Computed values

V36Au12C25 [Cm, no. 8] / r²SCAN / formation enthalpy: -0.5 eV per atom
CsLiSnS3 [P-1, no. 2] / r2SCAN+rVV10 / formation enthalpy: -1.1 eV per atom
CuInMo3O8 [P63mc, no. 186] / r²SCAN / formation enthalpy: -1.9 eV per atom
Ti2W11Al [Cmmm, no. 65], spin polarisation off / r²SCAN / formation enthalpy: 0.0 eV per atom
Sr3EuSn12O16 [P-6] / r²SCAN / formation enthalpy: -1.8 eV per atom
MgHf3N4 [Pm-3m, no. 221] / r²SCAN / formation enthalpy: -1.8 eV per atom
Zr4Cu4In3Sn [P-43m, no. 215] / r²SCAN / formation enthalpy: -0.4 eV per atom
TlCuF3 [I4/mcm] / r²SCAN / formation enthalpy: -1.9 eV per atom
Ca3Y2Hf7In2Te5 [I4/mmm, no. 139] / GGA-PBEsol / formation enthalpy: -0.9 eV per atom
ThNi [Cmcm] / r²SCAN / formation enthalpy: -0.4 eV per atom
MgAl6O10 [Cm, no. 8] / r²SCAN / formation enthalpy: -3.2 eV per atom
TaWCN [Pmm2, no. 25] / r²SCAN / formation enthalpy: -0.7 eV per atom
La3CoGa2 [P4/mmm] / r²SCAN / formation enthalpy: -0.4 eV per atom
Ba2ZnSF4 [Amm2, no. 38] / r²SCAN / formation enthalpy: -3.3 eV per atom
KBiSe2 [R-3m, no. 166] / r²SCAN / formation enthalpy: -0.9 eV per atom
HoIrSn [P-62m, no. 189] / r²SCAN / formation enthalpy: -0.9 eV per atom
cotunnite HfO2 / r²SCAN / formation enthalpy: -3.7 eV per atom [expt.: HfO2 (monoclinic, P21/c): formation enthalpy = -1113 kJ/mol (298 K)]
Ba6Bi3O2 [I4/mmm, no. 139] / r2SCAN+rVV10 / formation enthalpy: -1.8 eV per atom
AuIn2S3Cl [R-3m, no. 166] / r2SCAN+rVV10 / formation enthalpy: -0.7 eV per atom
CoTeSe [P213, no. 198] / r²SCAN / formation enthalpy: -0.2 eV per atom
In3P6N13 [R3m, no. 160] / r²SCAN / formation enthalpy: -0.5 eV per atom
Cs4Mg3H10 [I4/mmm, no. 139] / r2SCAN+rVV10 / formation enthalpy: -0.3 eV per atom
LiTi3S6 [P-3m1] / r2SCAN+rVV10 / formation enthalpy: -1.6 eV per atom
RaNbO3 [P63/mmc, no. 194] / r2SCAN+rVV10 / formation enthalpy: -3.1 eV per atom